Pb adatom on a free-standing 1T-SnS₂ monolayer with a nearest-neighbour S divacancy across the layer, one vacancy in the top and one in the bottom face | HSE06+rVV10 on r²SCAN+rVV10 geometries (remark: not checked against measurements; a trap on the path costs more to leave) | barrier to pass through the sheet from where it lands 1.50 eV
single Cd atom on freestanding h-BN monolayer with a 21.8° tilt grain boundary of pentagon-heptagon (5-7) pairs containing N-N bonds | HSE06+rVV10 on r²SCAN+rVV10 geometries (remark: not checked against measurements) | barrier to pass through the sheet from where it lands (from above) 5.46 eV | barrier to pass through the sheet from where it lands (from below) 5.42 eV
one Pb atom on free-standing monolayer GaS with one S vacancy in the upper face | rev-vdW-DF2 on r²SCAN+rVV10 geometries (remark: not checked against measurements; assumes that the spin changes freely) | barrier to pass through the sheet from where it lands (from above) 2.57 eV | barrier to pass through the sheet from where it lands (from below) 1.53 eV
one Au atom on free-standing monolayer 1H-MoS2 with two S vacancies, one in each face and as close as they can be, at 6% biaxial tension | RPBE on r²SCAN+rVV10 geometries (remark: not checked against measurements; leaving the opening costs more) | barrier to pass through the sheet from where it lands 0.30 eV